Computed values

Hf2IrSi2 (space group P4/mbm), (100) surface plane, 12.4 Å thick film by r²SCAN => density of states within about 0.2 eV of the Fermi level 0.314 states/eV per atom
Ca3PBr2Cl (space group P4/mmm) by vdW-DF2 => energy of formation -2.23 eV per atom
Mn2CoZn (space group P4mm), (110) surface plane, 6.0 Å thick film by v2-sregTM => net moment 1.49 μB per atom
Sr6ZrO8 (space group Fm-3m) by r²SCAN => shear modulus (Hill average) 58.80 GPa, Young's modulus (Hill average) 145.7 GPa, elastic constant C11 176.6 GPa, elastic constant C12 51.31 GPa, elastic constant C44 56.37 GPa, Poisson's ratio (Hill average) 0.239
Nb5Ru6Pt (space group Immm) by r²SCAN => lattice constant a 4.291 Å, lattice constant b 6.824 Å, lattice constant c 12.77 Å, density 11.24 g/cm³, mean distance to the nearest neighbour 2.651 Å, shortest distance between two atoms 2.611 Å
HfTiO4 (space group P2/c) by r²SCAN (remark: doubtful: the cells may differ in a second way, such as a distortion that only some of them made, so their differences needn't come from the stated change) => mean electron mass 4.58 electron masses
Cr2As (space group P4/nmm), (100) surface plane, 5.2 Å thick film by MS0 (remark: doubtful) => net moment 1.48 μB per atom
CaMg5Se6 (space group C2/m), (010) surface plane, 5.9 Å thick film by HSE06 => theoretical smallest direct gap 0.639 eV
ordered Mg0.25Zn0.75Pd (space group P4/mmm) by WC (remark: doubtful: it includes the strain energy of another functional's geometry) => energy of formation -0.62 eV per atom
ordered Hf0.25Zr0.75Sb0.5P0.5 (space group P3m1), (11-20) surface plane, 9.5 Å thick film by AM05 (remark: doubtful: it includes the strain energy of another functional's geometry) => surface energy 1.76 J/m²
MgSn4Te5 (space group C2/m), neutral Sn monovacancy (site 1 of 2), 30-atom simulation cell, with respect to the elemental phases by vdW-DF (remark: doubtful: it includes the strain energy of another functional's geometry) => defect formation energy 0.49 eV
Mn2Fe10Pt2CoNi (space group Imm2) by r²SCAN => density 9.784 g/cm³, mean distance to the nearest neighbour 2.475 Å, lattice constant a 5.760 Å, lattice constant b 8.358 Å, lattice constant c 8.292 Å, mean distance from Co to its 8 nearest neighbours 2.457 Å